DFT results

DFT-r2SCAN run on Ag2CuAsO4 in P1 finished: isochoric specific heat at 298 K = 0.390 J/(g K)
HSE06+SOC run on In2SiTe in I-42d, no. 122 finished: undoped Seebeck coefficient (a, 600 K) = -577 μV/K, undoped Seebeck coefficient (a, 900 K) = -393 μV/K, undoped Seebeck coefficient (c, 600 K) = -599 μV/K, undoped Seebeck coefficient (c, 900 K) = -398 μV/K